Simulation summary

At the r2SCAN level, Co3AlO6 in R-3 shows a largest eigenvalue of κ_lat (r2SCAN, phonon BTE, T = 300 K) of 51.58 W/mK. At the r2SCAN level, BiPtPdSc2Sb in I2_12_12_1, orthorhombic (temperature: 300, grain: 50) shows a largest eigenvalue of κ_lat (r2SCAN, phonon BTE, T = 300 K) of 7.56 W/mK, an isotopically pure average lattice thermal conductivity at room temperature (r2SCAN, BTE) of 7.30 W/mK, a four-phonon (4ph) share of scattering among the phonons responsible for heat transport at room temperature from the Peierls–Boltzmann equation in r2SCAN of 4.1 %, a Λ50 at room temperature (phonon BTE, r2SCAN) of 105.2 nm, a lattice contribution to the thermal conductivity along a at room temperature (Boltzmann transport, r2SCAN functional) of 7.56 W/mK and a BTE-calculated b-direction phonon thermal conductivity κph at room temperature in r2SCAN of 7.38 W/mK.